formula	space group	system	theory	result
MgZn7O8	P3m1, #156	(11-20) face, top layer Zn4O4, then MgZn3O4, from the bulk band edges	r2SCAN meta-GGA	IP 6.32 eV
ZnRhF5	C2/c, #15	(110) face, top layer Zn, then F	r2SCAN meta-GGA	shift of the outer Zn atoms toward the vacuum, relative to the slab midplane -1.49 angstrom
BaCa2P2	P-3m1, #164	(10-10) face, top layer a half-occupied layer of Ba, then CaP, from the bulk band edges	HSE06 hybrid DFT	IP 3.27 eV
wurtzite AlN	-	C incorporated on the Al sublattice, at the allowed chemical potentials that minimize its formation energy	r2SCAN with HSE06 band edges	energy of defect formation with the Fermi level at the gap centre 4.85 eV